First-principles data

InBa₃O (space group Pm3̄m), (001) plane strained biaxially by +2% by rev-vdW-DF2 => density of states N(E) averaged over approximately E_F ± 0.2 eV 0.952 states/eV per atom